| compound | space group | case | theory | remark | result |
|---|---|---|---|---|---|
| ferroelectric lithium metatantalate | R3c | H interstitial (Hᵢ) | r²SCAN | - | Bader charge of the H atom (defect charge +1) 0.61 e; Bader charge of the H atom (defect charge -1) -0.43 e |
| gas-phase conversion of SiBr₄ to SiBr₃NHNH₂ via protonolysis by N₂H₄ with release of HBr | - | - | transition-state theory with Eckart tunneling on PW6B95-D3(BJ)//ωB97X-D3(BJ) | the same calculation in ωB97M-V missed its lab check on rates | log10 of the rate constant in cm³ molecule⁻¹ s⁻¹ (100 °C, high-pressure limit) -19.9; log10 of the rate constant in cm³ molecule⁻¹ s⁻¹ (200 °C, high-pressure limit) -18.7; log10 of the rate constant in cm³ molecule⁻¹ s⁻¹ (300 °C, high-pressure limit) -17.9; log10 of the rate constant in cm³ molecule⁻¹ s⁻¹ (400 °C, high-pressure limit) -17.4 |
| Ta2Si | I4/mcm | 0.2 at.% excess Ta | r2SCAN + transition-state theory with r2SCAN vibrations | this method missed its lab check on diffusion in compounds; a lower path may exist | Arrhenius activation energy at 300 °C of the net-transport (not tracer) diffusivity of Si (along c) 2.01 eV; log10 of the net-transport (not tracer) diffusivity of Si in cm²/s at 100 °C (along c) -29.8; log10 of the net-transport (not tracer) diffusivity of Si in cm²/s at 300 °C (along c) -20.3; log10 of the net-transport (not tracer) diffusivity of Si in cm²/s at 400 °C (along c) -17.7; prefactor of the net-transport (not tracer) diffusivity of Si (along c) 0.002 cm²/s; activation volume of the net-transport (not tracer) diffusivity of Si (along c) 0.34 atomic volumes |
| monoclinic (P21/c) HfO₂ where Al and Gd occupy 3.12% and 3.12% of the cation sites and compensating vacancies occupy 1.56% of the O sites | - | stress-free, one quasi-random Hf30AlGdO63 cell | r2SCAN+rVV10 | - | mean Bader charge of Al 2.59 e; mean Bader charge of Hf 2.72 e; mean Bader charge of Gd 2.20 e; mean Bader charge of O -1.37 e |
| hydroxylated monoclinic ZrO2(-111), with 4.5 bridging OH per nm² | - | reaction [C4H9S]* + Ru(tmm)(CO)3 → [C4H9S]Ru(tmm)(CO)2* + CO (Ru(tmm)(CO)3 = tricarbonyl(trimethylenemethane)ruthenium) at a full inhibitor layer of butanethiol (bound by BuSH + OH* → C4H9S* + H2O; 3.0 per nm²), 1.33 nm² cell | rev-vdW-DF2//r2SCAN+rVV10 | not checked against measurements | reaction energy (from the separated reactants to the adsorbed products) 0.43 eV; reaction energy (from the separated reactants to the separated products) 0.51 eV |
| CH4 adsorbed on Al/Rh-terminated RhAl(110) | - | - | r2SCAN+rVV10//rev-vdW-DF2 | the same calculation in rev-vdW-DF2 missed its lab check | adsorption energy (negative if bound) -0.15 eV |
| M-phase (P21/c) Hf₀.₅Zr₀.₅O₂ (111) film with 5 layers of metal ions and vacuum on both sides | - | Hf and Zr in alternate planes, with 3 H2O taken up on each face per 49 Å² cell | one-shot HSE06 on r2SCAN+rVV10 orbitals and geometries | this method missed its lab check; sensitive to the arrangement of H; the k-mesh can miss a band edge | ionisation energy (from the bulk band edge, face with the higher vacuum level) 7.46 eV; ionisation energy (from the bulk band edge, face with the lower vacuum level) 7.41 eV |
| polar orthorhombic (Pca21) HfO2 with Mg on 9.38% of the cation sites and compensating vacancies on 4.69% of the O sites | - | stress-free, one quasi-random Hf29Mg3O61 cell, single domain, axis 1 the long one and 3 along the polarization as counted from fluorite | GGA-PBEsol | not checked against measurements; uncertain, as one strain is very soft; functionals disagree widely | piezoelectric constant d33 -2.2 pm/V |
| amorphous InGaZnO_x (In/Ga/Zn molar ratio 2/1/1) | - | Zn atom (neighbours O at 1.93, 2.00 and 2.02 Å; H at 1.70 Å; nearest metal Zn at 2.72 Å; 1.7 Å from the defect) at an O vacancy holding one H (charge -1; as H on metal; the missing O was bonded to 1 In, 1 Ga and 1 Zn; nearest metals Zn at 1.9 Å, In at 2.2 Å, Ga at 2.4 Å, Ga at 3.0 Å and Ga at 3.4 Å) | HSE06 on r2SCAN geometries | such values missed their lab check; a learned potential made the glass; metals trap two of the electrons, and in HSE06 such forms are almost never as stable as charge +1; includes a lasting rearrangement of the glass | quadrupole coupling C_Q of ⁶⁷Zn 19.0 MHz; field-gradient asymmetry η 0.89 |
| gas-phase dissociative ionization e⁻ + SiF3(OtBu) → SiF2(OtBu)⁺ + F + 2 e⁻ | - | - | r2SCAN-D4//ωB97X-D3(BJ) | not checked against measurements | thermochemical threshold energy at 0 K 14.41 eV |
| amorphous InGaZnO_x (In/Ga/Zn molar ratio 3/1/2) | - | Zn atom (bonded to 4 O; 3.54 Å from the defect) at an O vacancy (charge 0; the missing O was bonded to 2 In and 2 Zn; nearest metals Zn at 1.7 Å, In at 2.0 Å, Zn at 2.3 Å, In at 2.5 Å and In at 3.2 Å) | LAK on r2SCAN geometries | such values missed their lab check; a learned potential made the glass; it may ionize in a larger cell | quadrupole coupling C_Q of ⁶⁷Zn 21.3 MHz |
| alpha-beryllia | - | Cr substituting for Be (Cr(Be)), charge -1, 5 unpaired electrons, no free-carrier scattering, 1e20 defects/cm³, averaged over directions | r2SCAN + T-matrix and Boltzmann transport | this method missed its lab check on dopants that give free carriers; the defect's scattering is probably a little low; leaves out scattering by the defect's spin or reorientation | lattice thermal conductivity at 300 K (with only the defect's force-constant change) 167 W/(m K) |
| F_O substitution in the Ti₃AlC(001)/amorphous HfO₂/Ti₃AlC(001) sandwich | - | 1.8 Å from the electrode's outer plane at interface 1, at a site bonded to 1 Al + 2 Hf, 7.2×10¹³ per cm² | HSE | one site in one model; includes a wider rearrangement of the stack; run without spin; only its sign was checked against measurements | shift of the electron barrier (positive if the effective work function rises) -0.09 eV |
| gallium(III) arsenide (GaAs) | F-43m | under a constant hydrostatic tension of 2 GPa, in shear on (111) along [11-2], other stresses relaxed, stress and strain counted from the hydrostatic state | GGA-PBEsol | - | true shear stress (at 21% shear strain) 4.81 GPa; true shear stress (at 24.5% shear strain) 5.10 GPa; true shear stress (at 28% shear strain) 5.22 GPa; true shear stress (at 31.5% shear strain) 5.24 GPa; true shear stress (at 35% shear strain) 5.18 GPa; true shear stress (at 38.5% shear strain) 5.08 GPa |
| an extra Ir atom in amorphous HfO2 | - | charge +1, Fermi level at mid-gap, mean over cells' lowest sites | DD-PBE0 on r2SCAN geometries | not checked against measurements; a learned potential made the glass; the glass settled further in some cells | solution energy (against a free Ir atom) -4.08 eV |
| gaseous InEt(hmds) | - | name: (bis(trimethylsilyl)amido)(ethyl)indium | ωB97M-V//ωB97X-D3(BJ) | not checked against measurements | vertical ionization energy 6.78 eV; adiabatic ionization energy 5.61 eV; vertical electron affinity 1.24 eV; adiabatic electron affinity 1.90 eV; anion vertical detachment energy 2.30 eV |
| gaseous FeH | - | name: iron monohydride | ωB97M-V//ωB97X-D3(BJ) | - | change in the cation's energy on relaxing from the neutral's geometry 0.00 eV; change in the anion's energy on relaxing from the neutral's geometry -0.04 eV |
| interstitial O in amorphous In-Ga-Zn oxide (In:Ga:Zn = 2:3:1) | - | at a site where it rests at charge 0 as a peroxide ion, with O bonded to Ga at 1.91 Å, In at 2.13 Å, and O bonded to Zn at 2.05 Å, In at 2.25 Å, In at 2.62 Å, Fermi level at the conduction band minimum, against ½O2 | DD-PBE0 | a learned potential made the glass; not checked against measurements, and a related check on crystals missed; one site in one model | formation energy (charge 0) 1.09 eV; formation energy (charge -2) -1.85 eV |
| α-aluminium oxide | R-3c | Se substituting for O (Se(O)), neutral, 1e20 defects/cm³ | PBEsol (partly with r2SCAN force constants) + T-matrix and Boltzmann transport | the same calculation in r2SCAN missed its lab check | lattice thermal conductivity at 300 K (perpendicular to c) 26.0 W/(m K); lattice thermal conductivity at 300 K (along c) 26.0 W/(m K) |
| the reaction CH2NH* → CH2N* + H* on W(110) | - | - | rev-vdW-DF2 | - | N-H distance in the transition state (breaking bond) 1.40 Å; magnitude of the transition state's imaginary frequency (rigid slab) 1227 cm-1; net Bader charge on the adsorbate in the transition state -1.00 e; zero-point correction to the forward barrier -0.13 eV |
| CH₂NH₂(a) → CHNH₂(a) + H(a) on the Si-terminated (111) face of CoSi₂ | - | - | harmonic transition-state theory on r2SCAN+rVV10//rev-vdW-DF2 | the same calculation in rev-vdW-DF2 missed its lab check on barriers | log10 of the forward rate constant in s⁻¹ (200 °C) 9.7; log10 of the forward rate constant in s⁻¹ (300 °C) 10.5; log10 of the forward rate constant in s⁻¹ (400 °C) 11.1; log10 of the backward rate constant in s⁻¹ (300 °C, per site at unit coverages) 10.2 |
| KGa | Pnma | r2SCAN structure, axes b < c < a | HSE | this method found a gap on its coarse mesh, which may be false | ballistic conductance per area (across the (111) plane) 0.213 ×10¹⁵ S/m² |
| amorphous InGaZnO_x (In/Ga/Zn molar ratio 1/3/2) | - | O atom (neighbours Ga at 1.92 Å (which has 3 O), Ga at 1.99 Å (4 O), Zn at 2.09 Å (5 O), In at 2.29 Å (5 O); 2.83 Å from the defect) at an O vacancy holding one H (charge 0; as H on metal; the missing O was bonded to 2 Ga and 1 Zn; nearest metals Ga at 1.7 Å, Zn at 1.9 Å, Ga at 1.9 Å, Ga at 2.9 Å and Zn at 3.5 Å) | LAK on r2SCAN geometries | not checked against measurements; a learned potential made the glass; this form is never the stable one in HSE06 | isotropic ¹⁷O hyperfine coupling -40.6 MHz; principal ¹⁷O hyperfine value (smallest in size) -33.9 MHz; principal ¹⁷O hyperfine value (middle in size) -34.1 MHz; principal ¹⁷O hyperfine value (largest in size) -53.8 MHz |
| amorphous InGaZnO_x (In/Ga/Zn molar ratio 5/1/6) | - | O atom (bonded to 3 In and 1 Zn; to 2 In and 2 Zn without the defect; 2.50 Å from the defect) at an O vacancy (charge +2; the missing O was bonded to 2 In and 2 Zn; nearest metals Zn at 1.9 Å, In at 2.2 Å, In at 2.3 Å, Zn at 2.6 Å and Ga at 3.2 Å) | HSE06 on r2SCAN geometries | such values missed their lab check; a learned potential made the glass; the sign means little, as η is near 1 | quadrupole coupling C_Q of ¹⁷O 2.38 MHz |